First-principles data

Compound  Space group  System  Theory  ΔE_f without atomic relaxation [eV]  net magnetic moment change Δμ [Bohr magnetons]
In₂CuCa  #63  neutral vacancy on the In sublattice, In-rich  r2SCAN meta-GGA  1.73  0.0